Calculated properties

| crystal | symmetry | method | calculated VBM–CBM gap [eV] |
|---|---|---|---|
| ZrTeO5 | C2/c, no. 15 | HSE06 | 3.7 |
| Ni3Ag2O6 | C2/m, no. 12 | r2SCAN+U | 0.5 |